First-principles data

| Compound | Space group | System | Functional | Remark | Result |
|---|---|---|---|---|---|
| hydroxylated α-Al2O3(0001), with 15.3 bridging OH per nm² | - | O atom (in C2F3O2; bonded to C; accepting an H bond from O) of the adsorbed product of the step OH* + CF3COOH → O2CCF3* + H2O, coverage 0.73 per nm² | r²SCAN ΔSCF on r²SCAN+rVV10 geometries | not checked against measurements; the product may have lower forms; less sure, as electrons probably drifted into a level that the hole pulls down | O 1s BE shift (reference: O attached to C in CF3COOH vapor) -3.11 eV; final-state relaxation contribution to the O 1s chemical shift from oxygen bonded to carbon in the free CF3COOH molecule -1.47 eV |
| CH3C(CH3)O on a C54 TiSi2(131) surface terminated by both Si and Ti atoms (indexed with a < b < c) | - | - | detailed balance with unit sticking on RPBE//rev-vdW-DF2 | the same calculation in rev-vdW-DF2 missed its lab check on binding energies | log10(k_d/s⁻¹) for desorption at 200 °C 8.8; log10(k_d/s⁻¹) for desorption at 300 °C 10.5; log10(k_d/s⁻¹) for desorption at 400 °C 11.6 |
| α-quartz SiO2 | P3_221, trigonal | P incorporated on the O sublattice (P_O), charge state -1 | DFT-r2SCAN | such values missed their lab check | O 1s core-electron binding energy shift ΔCEBE referenced to defect-free bulk (initial-state model, mean of 2 atoms at a distance of 3.2 Å from the defect centre) -1.21 eV; initial-state O 1s core-level shift ΔE_B with respect to the perfect crystal for the atom at 3.3 Å from the defect centre -1.01 eV; initial-state O 1s core-level shift ΔE_B with respect to the perfect crystal for the atom at 3.5 Å from the defect centre -0.75 eV |
| the gas-phase ligand exchange TaCl5 + SiH2Cl2 → TaHCl4 + SiHCl3 | - | - | PBE0-D3(BJ)//ωB97X-D3(BJ) | not checked against measurements | ΔH_r(T = 298 K) 27.0 kJ/mol |
| diamond-cubic Ge | Fd-3m | Se on Ge's site, charge +1, 1 unpaired electron, no free-carrier scattering, 1e20 defects/cm³ | HSE06 (partly with r²SCAN force constants) + T-matrix and Boltzmann transport | the same calculation in r2SCAN missed its lab check on dopants that give free carriers; leaves out scattering by the defect's spin or reorientation; from a small supercell, whose images affect the defect strongly | average inverse relaxation time for phonon-defect scattering at 0.5 THz (mass term only) 8e-05 ns⁻¹; average inverse relaxation time for phonon-defect scattering at 1 THz (mass term only) 0.0015 ns⁻¹; average inverse relaxation time for phonon-defect scattering at 1.5 THz (mass term only) 0.010 ns⁻¹; average inverse relaxation time for phonon-defect scattering at 2 THz (mass term only) 0.090 ns⁻¹; average inverse relaxation time for phonon-defect scattering at 3 THz (mass term only) 0.25 ns⁻¹; average inverse relaxation time for phonon-defect scattering at 4 THz (mass term only) 0.13 ns⁻¹ |
| ligand dissociation Ru(CH2C(CH)CH2)(CO)3* → Ru(CO)3* + CH2C(CH)CH2* on the (10-15) facet of Ru | - | - | rev-vdW-DF2 | the barrier may be too low, as DFT didn't follow the whole path | r(Ru···C) of the scissile bond in the transition structure 2.71 angstrom; absolute value of the transition-state imaginary frequency, frozen slab 117 1/cm; net adsorbate charge at the transition state from Bader analysis -1.38 e; ZPE correction to the forward barrier -0.07 eV |
| Mn-substituted polar orthorhombic Hf0.5Zr0.5O2 with Mn on 3.12% of cation sites and 1.56% of the O sites vacant to compensate it | - | at zero stress, one Zr16Hf15MnO63 SQS realization, spatially uniform switching, roles of polar and spacer layers exchanged | DFT-PBEsol | the same calculation in r2SCAN+rVV10 missed its lab check; another path to the same state is lower; real films switch at far lower fields | intrinsic E_c from the steepest slope of the path (forward) 16.9 MV/cm; backward-switching intrinsic E_c, from the steepest gradient of the energy–polarization path 14.3 MV/cm |
| cubic Al3Sc | Pm-3m, cubic | Cu in solid solution, chemical potentials bounded by the elemental phases or spontaneous vacancy formation, competing compounds not considered | optB86b-vdW on r²SCAN geometries | the same calculation in r2SCAN missed its lab check | activation energy for Al-vacancy-mediated diffusion at equilibrium under Al-rich conditions, referenced to the most stable site 2.58 eV; activation energy for Al-vacancy-mediated diffusion at equilibrium under Sc-rich conditions, referenced to the most stable site 1.94 eV |
| aqueous conversion of [Co(C6H4O2)2]²⁻ (distorted tetrahedral, quartet, ligand bound by 4 phenolic O) to [Co(C6H4O2)(C6H5O2)(OH)]²⁻ (tetrahedral, quartet, ligand bound by 3 phenolic O, protonated at phenolic O) | - | balanced by liquid water; ligand, in any protonation state: catecholate | PBE0-D3(BJ)/SMD//B3LYP-D4 with no outer waters | not checked against measurements | ΔG° at 25 °C 21.6 kJ/mol |
| tetragonal CuAl2 | I4/mcm, tetragonal | bromine trapped by the copper vacancy, 6 Al and 2 Cu around Br, a single Al shifted from its regular site to one normally occupied by Cu, counting the energy to form the vacancy, Br uptake from HBr giving off H2, removed Cu placed in a pure Cu reservoir | r²SCAN+rVV10 on rescaled r²SCAN geometries | not checked against measurements | heat of solution without zero-point correction 2.94 eV; solution energy E_sol with r²SCAN ZPE 2.94 eV |
| bond scission of adsorbed CHC(CH)N that gives CHCCH* and N* on molybdenum (111) | - | - | harmonic transition-state theory on r²SCAN+rVV10//rev-vdW-DF2 | the same calculation in rev-vdW-DF2 missed its lab check on barriers | log10 of the forward rate coefficient in s⁻¹ at 200 °C 5.7; log10 of the forward rate coefficient in s⁻¹ at 300 °C 7.1; log10 of the forward rate coefficient in s⁻¹ at 400 °C 8.0; log₁₀(k_−1/s⁻¹), reverse step, per site with θ = 1 for each reacting adsorbate, T = 300 °C 1.3 |
| bare TiN(100) versus amorphous Si3N4 with 4.3 NH2 and 4.3 NH per nm² | - | initial uptake of RuO4 after the inhibitor N,N-dimethylaniline (100 Pa; a full layer wherever it stays), precursor at 10 Pa | transition-state theory on optB88-vdW//r²SCAN+rVV10 (no better than guessing on published processes) | r2SCAN+rVV10 missed its lab check on sticking probabilities; first steps on ideal surfaces, not a film's selectivity; one patch of a glass that a learned potential made; the limits are for a further step that takes 1 s or no time; the slab has a lower form; this approach missed its lab check on selectivity | lower limit of log10(uptake rate on TiN(100) / uptake rate on Si3N4) at 350 °C 6.7; upper bound of the log10 uptake-rate ratio of TiN(100) to Si3N4 at 350 °C 8.4 |